First-principles data

Calculations on interstitial Cu (Cu_i) in WO3 (tungsten trioxide) [P2_1/c, no. 14] with G₀W₀@r²SCAN + r²SCAN relaxation energies (remark: a lower state may be missing; less sure for a partly filled d or f shell; the host's gap is unsure; not converged with the cell's size; not checked against measurements) yield a transition level above valence band (+3/+2) of 1.39 eV.
With r²SCAN+rVV10 with HSE06 band edges + a hydrogenic model with r²SCAN's band mass, we obtain for Ge incorporated on the In sublattice (Ge_In) in cubic indium phosphide [F-43m, no. 216] (remark: this method missed its lab check) a transition level above valence band (+1/0) of 1.41 eV and a transition level below conduction band (+1/0) of 0.01 eV.
With hybrid DFT (HSE06), we obtain for Hf-site Re in free-standing 1T-HfS2 single layer (remark: a charge is only barely stable; such values missed their lab check) a transition level above valence band (+1/0) of 0.04 eV, a transition level below conduction band (+1/0) of 2.14 eV and a transition level relative to the vacuum level (+1/0) of -7.02 eV.
With hybrid DFT (HSE06), we obtain for interstitial Ti (Ti_i) in greenockite (cadmium sulfide) (remark: a lower state may be missing; less sure for a partly filled d or f shell; this method missed its lab check) a transition level above valence band (+3/+2) of 0.69 eV and a transition level below conduction band (+3/+2) of 1.54 eV.
With HISS, we obtain for substitutional Re (Re_Si) in diamond cubic silicon [Fd-3m, no. 227] (N↑ − N↓ equivalent to 1 μB at q = 0 and 0 μB at q = -1) (remark: this method missed its lab check) a transition level above valence band (0/-1) of 0.76 eV and a transition level below conduction band (0/-1) of 0.66 eV. In experiments on Si (Fd-3m), the defect level below the conduction band is 0.07 eV (single crystal, for Re, acceptor, DLTS).
Calculations on Si on N's site in beta-Si3N4 [P63/m] (on the N site with 3 Si neighbours at a mean 1.73 Å, net spin 1 μB at charge +2 and 0 μB at charge +1) with hybrid DFT (HSE06) yield a transition level above valence band (+2/+1) of 0.22 eV and a transition level below conduction band (+2/+1) of 5.55 eV.
With r²SCAN+rVV10 + spin-orbit coupling, we obtain for CO on P's site in free-standing monolayer phosphorene (remark: depends on the cell's size; such values missed their lab check) a transition level above valence band (+1/0) of -0.29 eV, a transition level below conduction band (+1/0) of 1.32 eV and a transition level relative to the vacuum level (+1/0) of -5.48 eV.
Calculations on Au on C's site in 3C-SiC [F-43m] with DD-RSH-CAM + a hydrogenic model with r²SCAN's band mass (remark: spin-orbit coupling matters here, and is left out; less sure for a partly filled d or f shell) yield a transition level above valence band (+1/0) of 2.40 eV and a transition level below conduction band (+1/0) of 0.04 eV.